DFT results

## MgZnSe$_{2}$ (P6$_{3}$mc, No. 186), +3.6% biaxial strain in the (0001) plane
DFT-LDA results
avg. in-plane stress (+ = tension): 3.375 GPa